Crystal & Case & Functional & Remark & Result \\
\hline
substitutional Sc atom in the top layer of Ir(100) & - & rev-vdW-DF2 & this method missed its lab check on pure metals; the real surface reconstructs, unlike this one & E$_{f}$(Sc_Ir) with respect to solid Sc and Ir -3.02 eV; energy change on moving the impurity to this site from an equivalent site 3.8 Å below the surface -1.06 eV \\
reaction MoH2Cp2* → MoH2(cyclo[CCHCHCHCH])(Cp)* + H* on Si-terminated tetragonal MoSi2(112) precovered with 3.0 (Cp) per nm² & 1.65 nm² of surface per periodic cell & optB88-vdW//rev-vdW-DF2 & the same calculation in rev-vdW-DF2 missed its lab check on clean surfaces' barriers; the search may have missed a lower arrangement of the layer & activation energy from the adsorbed reactant 1.42 eV; transition-state energy referenced to the vapor-phase reactant 0.24 eV \\
periclase (magnesium oxide) & chromium substitutional on magnesium (CrMg), total spin moment of 3 μB in the +1 charge state and 4 μB in the 0 charge state & DD-r²SCAN & such values missed their lab check & emission bandwidth at 0 K for electron capture by a center of charge +1 0.84 eV; 0 K emission peak width (FWHM) for capture of a VBM hole by the 0 charge state 0.79 eV \\
the aqueous conversion of [NbO(H3SiO4)2(OH)(H2O)2] (distorted octahedral, singlet, ligand bound by 2 O, protonated at O ×6) to [NbO(H3SiO4)2(OH)(H2O)] (octahedral, singlet, ligand bound by 2 O and 1 OH, protonated at O ×5 and coordinated O) & balanced by liquid water; ligand, in any protonation state: silicate & PBE0-D3(BJ)/SMD//B3LYP-D4 with no outer waters & not checked against measurements & ΔG°(25 °C) 15.9 kJ/mol \\